Crystal & Case & Functional & Remark & Result \\
\hline
clean Ru(0001) & reaction Ta(NtBu)(NMe2)3 → Ta(NMe2)3* + NtBu* (Ta(NtBu)(NMe2)3 = (tert-butylimido)tris(dimethylamido)tantalum), 1.01 nm² cell, gas at 10 Pa & transition-state theory on rev-vdW-DF2//r2SCAN+rVV10 & this method missed its lab check on sticking probabilities; crowded by its periodic images; with estimated vibrations & log10 k$_{fwd}$ (k$_{fwd}$ in s⁻¹, adsorbed reactant) at 250 °C 6.1 \\
Si(100)-(2×1), with one F on each dimer atom & C atom (bonded to 3 H and N; one of 2 alike) of intact adsorbed HNMe2, coverage 0.85 per nm² & HSE06 ΔSCF on r2SCAN+rVV10 geometries & not checked against measurements & core-level C 1s binding-energy shift (relative to C bonded to 3 H and N in gaseous HNMe2) 0.44 eV \\